Formula, System, Theory, Shortest rhodium-rhodium bond from adsorbate to surface [Å], Minimum adsorbate–surface C–Rh distance [Å], max. C-C bond length (adsorbate) [Å], Longest intra-adsorbate Rh-O bond length [Å], Longest intra-adsorbate C-O bond length [Å], Longest intra-adsorbate Rh-C bond length [Å]
Rh(acac)(CO)2 adsorbed on Rh(111) precovered with 5.7 NH per nm², "1.57 nm² cell, acac: acetylacetonate", rev-vdW-DF2, 2.62, 1.93, 1.51, 2.09, 1.28, 2.02